Calculations on Al5P2As3 (space group R3m) (-0.5% biaxial strain in the (0001) plane) with GGA-PBE yield a cell length a of 3.968 Å, a c lattice constant of 48.98 Å, a calculated density of 3.146 g/cm³, a mean nearest-neighbour (NN) spacing of 2.417 Å, a shortest As nearest-neighbour distance of 2.450 Å and a longest As–neighbour distance in the first coordination sphere of 2.478 Å. With PBE+U, we obtain for Pb2CoAs2O8 (space group C2/m) a cell length a of 12.03 Å, a b-axis length of 5.404 Å, a c lattice constant of 6.998 Å and a cell angle beta (conventional cell) of 107.1 degrees. With GGA-PBEsol, we obtain for GeSc2Se2Te2 (space group I-4m2) a cell length a of 5.598 Å, a c lattice constant of 11.43 Å, a calculated density of 5.336 g/cm³, a mean nearest-neighbour (NN) spacing of 2.771 Å, a shortest Ge nearest-neighbour distance of 2.802 Å and a longest Ge–neighbour distance in the first coordination sphere of 2.895 Å. With GGA-PBEsol, we obtain for Co3Cu3Sn2 (space group Pmm2) (+2.4% uniaxial strain along [100]) a cell length a of 4.341 Å, a b-axis length of 5.287 Å, a c lattice constant of 4.552 Å, a calculated density of 9.613 g/cm³, a mean nearest-neighbour (NN) spacing of 2.522 Å and a shortest Cu nearest-neighbour distance of 2.470 Å. With GGA-PBEsol, we obtain for Mg2GeSiN4 (space group Pc) (at a pressure of 2.5 GPa) a cell length a of 5.059 Å, a b-axis length of 5.360 Å, a c lattice constant of 8.240 Å, a calculated density of 3.858 g/cm³, a mean nearest-neighbour (NN) spacing of 1.836 Å and a shortest Mg nearest-neighbour distance of 2.048 Å. Calculations on NiPtIr2Si4 (space group Pm) ((100) biaxial strain, ε = -3%) with r²SCAN yield a cell length a of 5.514 Å, a b-axis length of 3.371 Å, a c lattice constant of 5.801 Å, a calculated density of 11.56 g/cm³, a mean nearest-neighbour (NN) spacing of 2.348 Å and a shortest Ir nearest-neighbour distance of 2.336 Å. Calculations on Cu2Co (space group P-3m1) with GGA-PBEsol yield a cell length a of 2.476 Å, a c lattice constant of 6.210 Å, a calculated density of 9.366 g/cm³ and a mean nearest-neighbour (NN) spacing of 2.476 Å. With GGA-PBE, we obtain for Cu2SSe (space group P3m1) a cell length a of 3.890 Å, a c lattice constant of 17.08 Å, a calculated density of 5.300 g/cm³, a mean nearest-neighbour (NN) spacing of 2.300 Å, a shortest Cu nearest-neighbour distance of 2.246 Å and a longest Cu–neighbour distance in the first coordination sphere of 2.400 Å.